Computed values

According to r2SCAN, K2Cu3US5 [Cmcm] has an electrons per atom (filled shells, K 3p) of 6.0, a band centre from the Fermi level (filled shells, K 3p) of -14.17 eV, an electrons per atom (filled shells, Cu 3d) of 9.7, a band centre from the Fermi level (filled shells, Cu 3d) of -2.22 eV, an electrons per atom (filled shells, U 6d) of 2.6 and an electrons per atom (filled shells, U 5f) of 2.9.
At the r²SCAN+rVV10 level, Pt2Te3 [R-3m] shows an electrons per atom (filled shells, Pt 5d) of 8.8, a band centre from the Fermi level (filled shells, Pt 5d) of -3.89 eV, an electrons per atom (filled shells, Te 5s) of 1.9, a band centre from the Fermi level (filled shells, Te 5s) of -11.93 eV, an electrons per atom (filled shells, Te 5p) of 4.1 and a band centre from the Fermi level (filled shells, Te 5p) of -3.83 eV.
According to r²SCAN+rVV10, cubic IrBi3 [Im-3, no. 204] has an electrons per atom (filled shells, Ir 5d) of 8.2, a band centre from the Fermi level (filled shells, Ir 5d) of -2.52 eV, an electrons per atom (filled shells, Bi 6s) of 1.8, a band centre from the Fermi level (filled shells, Bi 6s) of -10.82 eV, an electrons per atom (filled shells, Bi 6p) of 3.1 and a band centre from the Fermi level (filled shells, Bi 6p) of -2.74 eV.
According to r²SCAN+rVV10, rhombohedral ZnSn$_{2}$Bi [R3m, no. 160] has an electrons per atom (filled shells, Zn 3d) of 9.9, a band centre from the Fermi level (filled shells, Zn 3d) of -7.71 eV, an electrons per atom (filled shells, Sn 5s) of 1.7, a band centre from the Fermi level (filled shells, Sn 5s) of -6.88 eV, an electrons per atom (filled shells, Sn 5p) of 2.7 and a band centre from the Fermi level (filled shells, Sn 5p) of -3.05 eV.